Calculated properties

Q: What does MACE-MPA-0 (machine-learned potential) give for Ag1 La1 S1 Se1 in R-3m?
A: The lowest zone-centre optic mode frequency (negative when imaginary) is 33.60 cm⁻¹.

Task: estimate the GGA-PBEsol result for SrMgIn2 in Fm-3m.
Answer: lowest zone-centre optic mode frequency (negative when imaginary) 74.42 cm⁻¹

Task: estimate the r²SCAN result for thortveitite (Sc2Si2O7) in C2/m (-3% biaxial strain in the (100) plane).
Answer: lowest zone-centre optic mode frequency (negative when imaginary) 133.9 cm⁻¹, mean electronic dielectric constant ε∞ 3.366 and long-wavelength index of refraction (isotropic average) 1.835
Measurements on unstrained Sc2Si2O7 (thortveitite, C2/m) find a refractive index of 1.793 (single crystal, at 589 nm, middle principal value).

Q: What does GGA-PBEsol give for In4 P1 Sb3 in Cm (ε = +2% along [001], all other strain components zero)?
A: The lowest zone-centre optic mode frequency (negative when imaginary) is 28.17 cm⁻¹.

Q: What does GGA-PBEsol give for TiAl3-type VPt3 (+0.75% axial strain in the [110] direction)?
A: The lowest zone-centre optic mode frequency (negative when imaginary) is 117.5 cm⁻¹.

Task: estimate the HSE result for Ge1 O8 Si1 Ti2 in I-4m2 (lattice fixed to that of Hf2SiGeO8).
Answer: lowest zone-centre optic mode frequency (negative when imaginary) -123.5 cm⁻¹

Q: What does GGA-PBEsol give for Ag5 Cu1 in P4/mmm?
A: The lowest zone-centre optic mode frequency (negative when imaginary) is 65.81 cm⁻¹, the phonon resistivity ρph perpendicular to c at T = 300 K is 2.071 μΩ-cm, the c-axis resistivity due to electron-phonon scattering at 300 K is 2.083 μΩ-cm, the λe-ph is 0.140 and the electron mean free path at 300 K is 42.55 nm.

Q: What does HSE give for B2 CoGa (+1% axial strain in the [001] direction)?
A: The lowest zone-centre optic mode frequency (negative when imaginary) is 238.2 cm⁻¹.

Task: estimate the SevenNet-0 (machine-learned potential) result for γ-TiAl in P4/mmm.
Answer: lowest zone-centre optic mode frequency (negative when imaginary) 210.7 cm⁻¹

Q: What does GGA-PBEsol give for Li3 Sb1 Se4 in I-42m?
A: The lowest zone-centre optic mode frequency (negative when imaginary) is 46.03 cm⁻¹, the mean electronic dielectric constant ε∞ is 6.006 and the long-wavelength index of refraction (isotropic average) is 2.451.

Task: estimate the GGA-PBEsol result for Cu3 Mo1 Ti4 in P4mm.
Answer: lowest zone-centre optic mode frequency (negative when imaginary) 67.46 cm⁻¹

Q: What does GGA-PBEsol give for tetragonal perovskite SRO in I4/mcm (-1% axial strain in the [001] direction)?
A: The lowest zone-centre optic mode frequency (negative when imaginary) is -74.27 cm⁻¹.

Task: estimate the HISS result for Ir1 Mg1 Zn2 in P4/mmm.
Answer: lowest zone-centre optic mode frequency (negative when imaginary) 127.3 cm⁻¹

Q: What does SevenNet-l3i5 (machine-learned potential) give for In2 N6 Sc3 Y1 in Amm2?
A: The lowest zone-centre optic mode frequency (negative when imaginary) is 119.9 cm⁻¹.

Task: estimate the HSE result for Au1 Cr1 Se2 in R3m.
Answer: lowest zone-centre optic mode frequency (negative when imaginary) -39.73 cm⁻¹

Task: estimate the GGA-PBEsol result for Cd1 La1 Sc1 Zn1 in F-43m.
Answer: lowest zone-centre optic mode frequency (negative when imaginary) 88.31 cm⁻¹

Task: estimate the DFT-LDA result for Br1 Ca1 Se1 Tl1 in R3m.
Answer: lowest zone-centre optic mode frequency (negative when imaginary) 56.46 cm⁻¹, mean electronic dielectric constant ε∞ 5.752 and long-wavelength index of refraction (isotropic average) 2.398

Task: estimate the HSE06+D3(BJ) result for Ga1 In3 S1 Se3 in Cm (6 GPa).
Answer: lowest zone-centre optic mode frequency (negative when imaginary) 44.31 cm⁻¹

Task: estimate the DFT-LDA result for Ga1 Mn1 V1 in I4mm (+0.75% axial strain in the [001] direction).
Answer: lowest zone-centre optic mode frequency (negative when imaginary) 194.9 cm⁻¹

Q: What does GGA-PBEsol give for Cu2 Hg1 S4 Si1 in I-42m?
A: The lowest zone-centre optic mode frequency (negative when imaginary) is 44.42 cm⁻¹, the isotropic average of the lattice thermal conductivity tensor at 300 K is 2.162 W m-1 K-1, the basal-plane (⊥ c) lattice thermal conductivity at T = 300 K is 2.482 W m-1 K-1 and the lattice thermal conductivity (κxx + κyy + κzz)/3 at 300 K with one isotope per element is 2.173 W m-1 K-1.

Q: What does r²SCAN give for As1 Ga1 In3 P3 in R3m?
A: The lowest zone-centre optic mode frequency (negative when imaginary) is 41.42 cm⁻¹.

Task: estimate the r²SCAN result for Ag1 As2 Ga3 Se2 in P-4m2.
Answer: lowest zone-centre optic mode frequency (negative when imaginary) 31.31 cm⁻¹

Q: What does r²SCAN give for YInF4 in C2/c (on the lattice of ScInF4)?
A: The lowest zone-centre optic mode frequency (negative when imaginary) is 27.83 cm⁻¹, the mean electronic dielectric constant ε∞ is 3.227 and the long-wavelength index of refraction (isotropic average) is 1.796.

Task: estimate the SevenNet-0 (machine-learned potential) result for O6 Pb1 Ru1 Te1 in P312 ((0001) plane strained biaxially by +1%).
Answer: lowest zone-centre optic mode frequency (negative when imaginary) 67.39 cm⁻¹